Computed values

| Compound | Symmetry | Theory | Calculated smallest direct gap [eV] |
|---|---|---|---|
| rhombohedral Pb2Sn2MgTe5 | #160 | PBEsol | 0.308 |
| orthorhombic Sr2PtO4 | #74 | HSE12 | 3.271 |